- trigonal Se, +0.8% (10-10) biaxial strain: PBE+D3(BJ) strain energy 0.463 meV per atom, mean in-plane stress (negative in compression) 0.545 GPa
- Al2TeSe in R3m: LDA lowest optical phonon frequency at Γ (imaginary shown as negative) 54.65 cm-1